Calculated properties

PBEsol predicts that CrI₆Na₃ in No. 163 has a lowest optical phonon at the zone centre (negative if imaginary) of 12.74 cm⁻¹.
r2SCAN predicts that SrPbCu4O6 in C2/m (-3% uniaxial strain along [100]) has a volume of 13.4 Å³/atom.
PBEsol gives Co₃O₆Rb in No. 12 a magnetic moment of 0.20 μB/atom.
r2SCAN+rVV10 gives CrMnSe4 in C2/m a density of states within about 0.2 eV of the Fermi level of 0.306 states/eV per atom, a spin polarisation near the Fermi level of 49.96 % and a largest spin moment on one atom of 3.319 μB.
vdW-DF-cx gives AsGeLa₄Se₂ in No. 74 (Imma order with 62% unlike pairs) a density of states within about 0.4 eV of the Fermi level of 0.327 states/eV per atom.
PBEsol gives AgCrZr₂ in No. 123 (+1% biaxial strain in the (001) plane) a density of states within about 0.2 eV of the Fermi level of 1.048 states/eV per atom, a mean Fermi velocity of 3.001 10⁵ m/s, an energy relative to the unstrained cell of 1.436 meV/atom and a mean in-plane stress, positive in tension of 1.007 GPa.
r2SCAN predicts that NbO₆Ta₃ in No. 2 has a hole mass (harmonic mean over directions) of 1.414 m_e.
SevenNet-0 (machine-learned potential) gives Be3HgZn3Se7 in R3m a bulk modulus of 65 GPa.
PBEsol+SOC gives PuSe in Pm-3m a density of states within about 0.2 eV of the Fermi level of 1.895 states/eV per atom, a largest spin moment on one atom of 5.234 μB and a largest orbital moment on one atom, in size of 2.200 μB.
PBE0 gives Br₄Cs₂Pb in No. 12 a calculated band gap of 4.40 eV.
LDA gives krypton in No. 225 (at 4.5 GPa) an electron effective mass of 0.36 m_e. Experimentally, Kr (solid, Fm-3m) at ambient pressure has an electron mass of 0.5 m_e (from Wannier series of methyl iodide impurity, impurity absorption spectra).
HSE06+D3 predicts that bromoform (CHBr₃) in No. 173 (remark: without LO-TO splitting) has a highest zone-center phonon of 3169 cm-1.
r2SCAN-L predicts that BiNaSbZn in No. 139 (remark: doubtful: it includes the strain energy of another functional's geometry) has a formation energy of -0.18 eV/atom.
r2SCAN+D3(BJ) predicts that Al₃Se₂Te in No. 12 (remark: doubtful) has an electron effective mass of 0.55 m_e.
WC predicts that Fe₂MnNi in No. 225 has a density of states within about 0.2 eV of the Fermi level of 1.383 states/eV per atom, a mean Fermi velocity of 1.537 10⁵ m/s, a spin polarisation near the Fermi level of -11.13 % and a largest spin moment on one atom of 2.647 μB.
rVV10+SOC predicts that CuGa₂S₄ in No. 164 (on the lattice of CrGa2S4) has a density of states within about 0.2 eV of the Fermi level of 0.417 states/eV per atom.
HSE06 gives Pt₈S₇Se in No. 1 (+1.6% uniaxial strain along [010], other dimensions held) a calculated band gap of 1.18 eV.
rMS-RPBEl predicts that NaPbTiBiO6 in F-43m has a volume of 13.4 Å³/atom.
r2SCAN+rVV10 gives W2CoRh in P1 (P1 order with 50% unlike pairs) a density of states within about 0.4 eV of the Fermi level of 0.789 states/eV per atom.
PET-MAD-S 1.6 (machine-learned potential) predicts that Ge₄SSeSn₄Te₆ in No. 2 has a formation energy of -0.16 eV/atom.
PBEsol predicts that TlRbLi2TeSe in Pm (-1.5% biaxial strain in the (001) plane) has a calculated band gap of 1.30 eV.
PBEsol predicts that Lu2Bi4O9 in C2/m has a calculated band gap of 1.11 eV.
SevenNet-0 (machine-learned potential) predicts that Al₃As₇In₂Tl₂ in No. 160 has a bulk modulus of 51 GPa.
MACE-MPA-0 (machine-learned potential) predicts that Li₂O₃Ta in No. 71 has a shear modulus (Hill average) of 93.88 GPa, a Young's modulus (Hill average) of 234.4 GPa, a Poisson's ratio (Hill average) of 0.248, a longitudinal speed of sound in a polycrystal of 6.274 km/s, a transverse speed of sound in a polycrystal of 3.630 km/s and an elastic Debye temperature of 567.8 K.